DFT results

formula; symmetry; method; result
V2S; P4/nmm; r2SCAN+rVV10; magnetic moment 0.00 μ_B/atom
InTe; Pm-3m; r2SCAN+rVV10; "imaginary part of the dielectric constant due to interband transitions at 3 eV 19; imaginary part of the dielectric constant due to interband transitions at 5 eV 5.8"